Simulation summary

Rb$_{3}$CuSi$_{4}$ in Pmmn | r2SCAN shifted to the HSE06 gap | long-wavelength limit of the optical refractive index n$_{∞}$ 2.78 | ε$_{∞}$ 7.71 | 589 nm refractive index 3.36 | long-wavelength Δn 0.652 | Δn(589 nm) 1.351 | photon energy at which the direct absorption coefficient reaches 1 μm⁻¹ 1.76 eV
Re$_{2}$O$_{5}$(SO$_{4}$)$_{2}$ in Pba2 | r2SCAN+rVV10 shifted to the HSE06 gap | long-wavelength limit of the optical refractive index n$_{∞}$ 1.94 | ε$_{∞}$ 3.78 | 589 nm refractive index 2.01 | long-wavelength Δn 0.123 | Δn(589 nm) 0.142 | Abbe number V$_{d}$ 20
yellow-phase CsSnI3 in Pnma | r2SCAN+rVV10 shifted to the HSE06 gap | long-wavelength limit of the optical refractive index n$_{∞}$ 2.28 | ε$_{∞}$ 5.19 | 589 nm refractive index 2.46 | long-wavelength Δn 0.073 | Δn(589 nm) 0.092 | Abbe number V$_{d}$ 8.1
Rb4La3USe8 in R-3m | r2SCAN+rVV10 shifted to the HSE06 gap | long-wavelength limit of the optical refractive index n$_{∞}$ 2.26 | ε$_{∞}$ 5.09 | 589 nm refractive index 2.16 | long-wavelength Δn 0.176 | Δn(589 nm) 0.031 | photon energy at which the direct absorption coefficient reaches 1 μm⁻¹ 1.33 eV